Simulation summary

Formula, Symmetry, Method, Result
Fr₂NaCmBr₆, Fm-3m, r2SCAN+rVV10, volume 36.7 Å³/atom
Tl₂Ba₂AgO₆, C2/m, r2SCAN, colour CIELAB (L*) 45; colour CIELAB (a*) -1; colour CIELAB (b*) -7; colour CIELAB (C*) 7
Sc2Cu, Pnma, r2SCAN, interband ε2 (3 eV) 12; interband ε2 (5 eV) 5.8
FrPb2Cl5, I4/mcm, r2SCAN+rVV10, nearest neighbours (Pb–Cl) 2.78 Å; nearest neighbours (Fr–Cl) 3.60 Å
K2AgCdCl5, Cmc21, r2SCAN+rVV10, nearest neighbours (Ag–Cl) 2.46 Å; nearest neighbours (Cd–Cl) 2.59 Å; nearest neighbours (K–Cl) 3.03 Å
Sc₁₂Fe₆In, Im-3, r2SCAN, field gradient Vzz (In) 0.00 ×10²¹ V/m²
orthorhombic sodium tantalum oxide, Pnma, r2SCAN, hole mass (along b) 3.7 m_e; hole mass (along a) 5.1 m_e; hole mass (along c) 5.5 m_e
Na₂Co(PO₄)F, P6₃/m, r2SCAN+U, nearest neighbours (P–O) 1.53 Å; nearest neighbours (Co–O) 2.01 Å; nearest neighbours (Co–F) 2.14 Å; nearest neighbours (Na–F) 2.31 Å; nearest neighbours (Na–O) 2.33 Å